First-principles data

Formula; Symmetry; System; Functional; Remark; S at carrier concentration 1e+18 cm⁻³ and T = 600 K [μV K⁻¹]; S at carrier concentration 1e+19 cm⁻³ and T = 600 K [μV K⁻¹]; S at carrier concentration 1e+20 cm⁻³ and T = 600 K [μV K⁻¹]; S at carrier concentration 1e+21 cm⁻³ and T = 600 K [μV K⁻¹]
ZnC4O4·2H2O; No. 15; free carriers (electrons); r²SCAN + SOC; The electrons are so heavy that they may hop rather than move in bands, which the calculation assumes; -832; -634; -436; -236
tellurium trioxide (TeO3); No. 62; free carriers (electrons); r²SCAN + SOC; -; -529; -333; -153; -48